First-principles data

CaIn2Ir4Sn4, (001) film, about 14 Å thick (on the ordered crystal's own axes), with Ge for the outermost Sn by DFT (PBEsol) -> mean nearest-neighbour (NN) spacing 2.625 Å, vertical distance between the top and bottom atoms 13.31 Å, distance from a substituted site to the nearest host atom in the film 2.475 Å
TiMn2O6 (P-31m), (10-10) surface, 8.3 Å film by r2SCAN meta-GGA (remark: not the ground state) -> mean nearest-neighbour (NN) spacing 1.802 Å, slab thickness d between the centres of the outermost atoms 7.071 Å, shortest interatomic distance 1.748 Å
Ge6SnTe8 (R-3), sheet, 2 layers by r2SCAN+rVV10 -> mean nearest-neighbour (NN) spacing 2.722 Å, vertical distance between the top and bottom atoms 9.044 Å, average interlayer distance d 5.749 Å
ordered Ta0.5Nb0.5C (11-20) surface (R3m), d_slab = 7.7 Å by r2SCAN meta-GGA -> mean nearest-neighbour (NN) spacing 2.122 Å, slab thickness d between the centres of the outermost atoms 6.260 Å, shortest interatomic distance 2.058 Å
AuCoS2 (10-10) surface (R-3m), d_slab = 4.8 Å by DFT (PBEsol) -> mean nearest-neighbour (NN) spacing 2.209 Å, slab thickness d between the centres of the outermost atoms 4.536 Å, shortest interatomic distance 2.097 Å
MgLaZn (10-10) surface (P-62m), d_slab = 6.4 Å by r2SCAN meta-GGA -> mean nearest-neighbour (NN) spacing 2.886 Å, slab thickness d between the centres of the outermost atoms 5.078 Å, shortest interatomic distance 2.784 Å
Sc3PdO (Cmcm), (110) surface, 9.5 Å film by r2SCAN meta-GGA -> mean nearest-neighbour (NN) spacing 2.285 Å, slab thickness d between the centres of the outermost atoms 8.393 Å, shortest interatomic distance 2.112 Å
Y3Ge2 (P4/mbm), (101) surface, 5.5 Å film by r2SCAN meta-GGA -> mean nearest-neighbour (NN) spacing 2.791 Å, slab thickness d between the centres of the outermost atoms 4.453 Å, shortest interatomic distance 2.553 Å
Pd2In (C2/m), (110) surface, 7.4 Å film by r2SCAN meta-GGA -> mean nearest-neighbour (NN) spacing 2.690 Å, slab thickness d between the centres of the outermost atoms 6.111 Å, shortest interatomic distance 2.639 Å
SmZn2Al2 (100) surface (I4/mmm), d_slab = 6.2 Å by DFT (PBEsol) (remark: not the ground state) -> mean nearest-neighbour (NN) spacing 2.620 Å, slab thickness d between the centres of the outermost atoms 4.167 Å, shortest interatomic distance 2.378 Å
RbTlS (11-20) surface (P3m1), d_slab = 4.3 Å by HSE06 hybrid DFT -> mean nearest-neighbour (NN) spacing 2.812 Å, slab thickness d between the centres of the outermost atoms 2.776 Å, shortest interatomic distance 2.664 Å
TiRhPtAu (I-4m2), (100) surface, 5.9 Å film by r2SCAN meta-GGA -> mean nearest-neighbour (NN) spacing 2.564 Å, slab thickness d between the centres of the outermost atoms 4.422 Å, shortest interatomic distance 2.430 Å